Calculations on Al2YB3N6 [P-6m2, hexagonal] with r2SCAN (remark: doubtful: it includes the strain energy of another functional's geometry) yield a formation energy of 0.28 eV/atom.
With r2SCAN, we obtain for ordered Ta0.2Nb0.8As [C2/m, monoclinic] a density of states within about 0.2 eV of the Fermi level of 0.549 states/eV per atom.
With PW91, we obtain for Ta2WTiO8 [Pm] (on the lattice of V2WTiO8) a calculated band gap of 0.00 eV.
Calculations on PtFe2MnGe2 [P3m1, trigonal] with PBEsol yield a volume of 13.1 Å³/atom.
Calculations on ordered WS1.75Se0.25 [P3m1, trigonal] with GFN1-xTB (tight binding) yield a hole mass (harmonic mean over directions) of 0.757 m_e.
Calculations on Ga2Cd2O5 [P-3m1, trigonal] (at 2 GPa) with rev-vdW-DF2 (remark: without LO-TO splitting) yield a highest zone-center phonon frequency of 514 cm-1.
With WC, we obtain for Ga3In2PSb4 [R3m, rhombohedral] (-2% biaxial strain in the (10-10) plane) a volume of 29.1 Å³/atom.
Calculations on Sc6GaN7 [Immm] (+0.5% biaxial strain in the (001) plane) with PBEsol yield a lattice constant a of 3.158 Å, a lattice constant b of 4.489 Å, a lattice constant c of 21.84 Å, a density of 4.694 g/cm³, a mean distance to the nearest neighbour of 2.211 Å and a shortest distance from Ga to its first shell of neighbours of 2.176 Å.